First-principles data

DFT (r2SCAN) run on Sr2ZrNbO6 in P21/c finished: reflectance at 58.4 nm by TDDFT = 3.1 %, reflectance at 30.4 nm by TDDFT = 2.72 %, depth of absorption at 58.4 nm by TDDFT = 12.9 nm, depth of absorption at 30.4 nm by TDDFT = 10.7 nm